DFT results

| crystal | space group | case | theory | remark | isotropic ⁷³Ge hyperfine constant [MHz] | anisotropic ⁷³Ge hyperfine coupling constant b (A∥ = a + 2b) [MHz] |
|---|---|---|---|---|---|---|
| diamond-cubic Ge | Fd-3m | C on Ge's site next to a vacancy of Ge, at the measured lattice, charge -3, spin 1/2, about Cs symmetry, nucleus: Ge with 4 Ge at 2.44 to 2.48 Å, 3.55 Å from the atom with the most spin | HSE06 | the isotropic part lacks core polarization | -13.4 | -2.57 |